monoclinic (P21/c) ZrO2 with N on 3.12% of the anion sites and compensating vacancies on 1.56% of the O sites, clamped to the polar phase's (111) plane at -2% biaxial strain, in its own lowest orientation, Zr32O61N2 cell | r2SCAN+rVV10 (remark: the monoclinic phase is strongly distorted) | mean Born effective charge of Zr: 5.31 e | mean Born effective charge of N: -3.26 e | mean Born effective charge of O: -2.68 e
tetragonal (P42/nmc) HfO2 doped with 75 at.% Zr (cation basis), zero pressure, one Zr24Hf8O64 SQS | r2SCAN+rVV10 | mean Born effective charge of Zr: 5.43 e | mean Born effective charge of Hf: 5.35 e | mean Born effective charge of O: -2.70 e